DFT results

compound & symmetry & method & magnetic moment per atom [μB per atom] \\
\hline
TiTaZn₂ & P4/mmm, #123 & GGA-PBEsol & 0.0 \\